Calculated properties

r²SCAN+rVV10 shifted to the HSE06 gap gives orthorhombic AgYBaTe3 (space group #63) a refractive index n_a at 589 nm of 3.18, a refractive index for 589 nm light polarised parallel to the b-axis of 3.18 and an index of refraction for c-polarized light (589 nm) of 3.20.

r²SCAN predicts that 121Sb Mössbauer spectroscopy of double half-Heusler NiFeTi2Sb2 has a Sb isomer shift δ (vs. InSb) of 2.95 mm/s, an eQV_zz(Sb) of 1.79 mm/s, a main component V_zz of the EFG tensor at Sb of -4.08 ×10²¹ V/m² and a η of the EFG at Sb of 0.90.

r²SCAN gives tetragonal InRhCu2 (space group #123) a rigidity modulus of 67.7 GPa, a Young's modulus of 178 GPa, a Poisson's coefficient ν of 0.31, a mass density of 10.1 g/cm³, a bulk modulus of 159 GPa and a universal anisotropy of 0.75.

r²SCAN+rVV10 predicts that orthorhombic CdCu2GeTe2Se2 (space group #42) has a Se 4p projected DOS at the Fermi level (states/eV per Se atom) of 0.004.

r²SCAN+U+rVV10 gives Fe2TcI8 (space group C2/m) a mean Bader atomic volume of iron of 15.6 Å^3, a mean Bader atomic volume of technetium of 16.1 Å^3 and a mean Bader atomic volume of iodine of 45.1 Å^3.

r²SCAN+rVV10 predicts that monoclinic La4B4Br5 (space group #12) has an electronic DOS at the Fermi energy of 0.053 per eV per atom.

r²SCAN gives Hf6PtAl2 (space group P-62m) a rigidity modulus of 70.8 GPa, a Young's modulus of 180 GPa, a Poisson's coefficient ν of 0.27, a mass density of 12.1 g/cm³, a bulk modulus of 130 GPa and a universal anisotropy of 0.07.

r²SCAN predicts that monoclinic Pa3K4Si4O17 (space group #12) has an energy above the convex hull of 6 meV/atom, an atomization energy per atom of 6.35 eV per atom, a mass density of 4.20 g/cm³ and a SOC-corrected formation energy of -3.164 eV per atom.

r²SCAN+rVV10 gives orthorhombic C2H6Se2 (space group #43) a mean Bader atomic volume of carbon of 11.4 Å^3, a mean Bader atomic volume of hydrogen of 6.5 Å^3 and a mean Bader atomic volume of selenium of 30.4 Å^3.

r²SCAN predicts that rhombohedral Cu2Ni7Ca3 (space group #166) has a Ca 3d projected DOS at the Fermi level (states/eV per Ca atom) of 0.16, a Ni 3d projected DOS at the Fermi level (states/eV per Ni atom) of 0.88 and a Cu 3d projected DOS at the Fermi level (states/eV per Cu atom) of 0.14.

r²SCAN gives orthorhombic IrLuH3 (space group #63) a ħω_p of 4.62 eV, a v_F,rms of 10.4 ×10⁵ m/s, an interconnect figure of merit ρλ of 24.2 ×10⁻¹⁶ Ω m², an ω_p,min of 0.78 eV, a maximum Drude plasma frequency of 7.90 eV and a ρ × λ (best axis) of 8.25 ×10⁻¹⁶ Ω m².

r²SCAN gives tetragonal CuPd4Fe3 (space group #123) a C11 of 278 GPa, a C12 of 97.2 GPa, a C13 of 152 GPa, a C33 of 237 GPa, a C44 of 91.2 GPa and a C66 of 39.4 GPa.

r²SCAN gives MgAu6Ge (space group P4/mmm) a mean Bader atomic volume of magnesium of 5.6 Å^3, a mean Bader atomic volume of gold of 19.9 Å^3 and a mean Bader atomic volume of germanium of 15.6 Å^3.

r²SCAN+U predicts that triclinic TiLi2NaCl6 (space group #1) has a cell volume per atom of 21.3 Å3/atom.

r²SCAN predicts that ZrFe4In (space group F-43m) has a spontaneous magnetization of 1.15 T and a spin polarization P at the Fermi energy of -61 %.

r²SCAN predicts that orthorhombic Al3Pd2Ti3 (space group #71) has a K_0 of 133 GPa.

r²SCAN gives monoclinic Ba2Ge2Si (space group #12) a Ba 5d projected DOS at the Fermi level (states/eV per Ba atom) of 0.29, a Ge 4s projected DOS at the Fermi level (states/eV per Ge atom) of 0.025, a Ge 4p projected DOS at the Fermi level (states/eV per Ge atom) of 0.33 and a Si 3p projected DOS at the Fermi level (states/eV per Si atom) of 0.21.

HSE gives monoclinic AgCu4P3O12 (space group #15) a computed E_g of 3.14 eV.

r²SCAN gives trigonal Cu2Co2Ca3As4 (space group #164) a ħω_p of 2.04 eV, a v_F,rms of 2.98 ×10⁵ m/s, an interconnect figure of merit ρλ of 39.7 ×10⁻¹⁶ Ω m², an ω_p,min of 0.30 eV, a maximum Drude plasma frequency of 2.49 eV and a ρ × λ (best axis) of 26.8 ×10⁻¹⁶ Ω m².

r²SCAN predicts that tetragonal Co4YLaP4 (space group #123) has a C11 of 289 GPa, a C12 of 57.9 GPa, a C13 of 94.5 GPa, a C33 of 157 GPa, a C44 of 94.4 GPa and a C66 of 94.7 GPa.

r²SCAN gives hexagonal SnPtNd (space group #189) an occupation n_5p per Sn atom of 2.8 and a centre of gravity of the occupied Sn 5p states with respect to the Fermi energy of -3.14 eV.

r²SCAN+U gives TiLuO3 perovskite an occupation n_2p per O atom of 5.0 and a mean energy of the filled oxygen 2p states measured from the valence band edge of -5.06 eV.

r²SCAN+U predicts that triclinic Cr3NiP6Te2O24 (space group #1) has a C45 of -1.4 GPa, a C46 of -0.4 GPa and a C56 of -1.7 GPa.

r²SCAN gives CaZnSi (space group P63/mmc) a rigidity modulus of 49.0 GPa, a Young's modulus of 116 GPa, a Poisson's coefficient ν of 0.18, a mass density of 3.51 g/cm³, a bulk modulus of 56.1 GPa and a universal anisotropy of 0.74.

r²SCAN predicts that tetragonal Ag2Mg3 (space group #139) has an occupation n_4d per Ag atom of 9.9 and a centre of gravity of the occupied Ag 4d states with respect to the Fermi energy of -5.43 eV.

r²SCAN gives Y2Pd3 (space group Cmce) a mean Bader atomic volume of yttrium of 16.1 Å^3 and a mean Bader atomic volume of palladium of 23.7 Å^3.

r²SCAN+rVV10 predicts that La3ZnN (space group Pnma) has a L* of 80, a redness (a*) of -3, a color parameter b* of 4 and a C*_ab of 5.

HSE gives C14H12CdN4OS2 (space group C2/c) a computed E_g of 4.08 eV.

r²SCAN+rVV10 predicts that monoclinic TaOBrCl2 (space group #12) has an occupation n_5d per Ta atom of 2.6, a mean energy of the filled tantalum 5d states measured from the valence band edge of -3.12 eV, an occupation n_2p per O atom of 4.8, a mean energy of the filled oxygen 2p states measured from the valence band edge of -2.73 eV, an occupation n_4p per Br atom of 5.2 and a mean energy of the filled bromine 4p states measured from the valence band edge of -1.08 eV.

r²SCAN predicts that orthorhombic ZnCuV (space group #67) has a position of the reflectivity dip of 450 nm and a dip reflectance of 56 %.

r²SCAN+U+rVV10 gives trigonal Mn2Tl3RbCl9 (space group #164) a total magnetic moment per atom of 0.60 μ_B/atom.

r²SCAN gives hexagonal VSrGe3 (space group #194) (remark: With all its spins parallel, the crystal lies 6.0 meV per spin above this order in r2SCAN, which is far less than in the model. So its spins don't follow the model, and none of these values can be relied on) an average vanadium spin moment with its induced spin polarisation included of 0.63 μB.